Computed values

We ran SevenNet-0 (machine-learned potential) on LaAlPbGe [P3m1] and found that its vt (polycrystal) is 0.939 km/s and its elastic Debye temperature θD is 105.8 K.